Compound & Space group & Case & Functional & Remark & Isotropic ²⁷Al hyperfine coupling a [MHz] & Axial ²⁷Al hyperfine coupling b (A∥ = a + 2b) [MHz] \\
\hline
wurtzite AlN & P63mc & Zn on Al's site next to Zn on Al's site, charge -1, spin 1/2, about Cs symmetry, nucleus: Al with 4 N at 1.86 to 1.90 Å, 1.86 Å from the atom with the most spin, mean of 2 alike & r2SCAN on HSE06 geometries & the isotropic part lacks core polarization & -20.7 & 0.33 \\
alpha-Al$_2$O$_3$ & - & chlorine–carbon complex (ClO–CO), charge 0, spin 1/2, about C1 symmetry, nucleus: Al with 5 O at 1.89 to 2.06 Å and 1 C at 1.91 Å, 1.91 Å from the atom with the most spin & r2SCAN on HSE06 geometries & the isotropic part lacks core polarization & -21.8 & 2.61 \\